DFT results

ScMo2O6 (P21/c), (10-1) surface
functional: DFT-r2SCAN
surface energy: 1.0 J/m²

antiperovskite La3AlN (Pm-3m), (211) surface
functional: r2SCAN+rVV10
surface energy: 1.2 J/m²

W$_{5}$Ge$_{3}$ (001) (I4/mcm)
functional: DFT-r2SCAN
surface energy: 1.7 J/m²

B2 AgZn (211)
functional: DFT-r2SCAN
surface energy: 1.0 J/m²

KPd$_{3}$Hg$_{2}$ (21$\bar{3}$1) (P6/mmm)
functional: DFT-r2SCAN
surface energy: 0.8 J/m²

Ti$_{4}$GaN$_{2}$ (0001) (P6$_{3}$/mmc)
functional: DFT-r2SCAN
surface energy: 2.2 J/m²

C2N2 (Pbca), (010) surface
functional: DFT-r2SCAN
surface energy: 0.0 J/m²

La7Ti8VSb8O48 (P312), (10-10) surface
functional: DFT-r2SCAN
remark: may be polar
surface energy: 1.2 J/m²